r2SCAN+rVV10 predicts that the band of the bend of CH bonded to two C and Hf (mixed with the C-C stretch of CH bonded to two C and Hf; umbrella of CH3 bonded to N; the highest in wavenumber of 6 such; 3 modes per cell) at the reacting site before the step O-Hf(C5H5)(NMe2)(OH)* + H2O → O-Hf(C5H5)(OH)2* + HNMe2 (earlier: HfCp(NMe2)3 binds at O-H and loses NMe2 as HNMe2, then H2O replaces the grafted group's NMe2 with OH, releasing HNMe2) on (101) surface of α-cristobalite SiO₂ with 4.9 Q³ silanols/nm² (1.6 nm² cell) (remark: such values missed their lab check in r2SCAN+rVV10) has a harmonic vibrational frequency (intensity-weighted average) of 1462 cm⁻¹ and a harmonic frequency of the deuterated isotopologue (D replacing H) of 1295 cm⁻¹.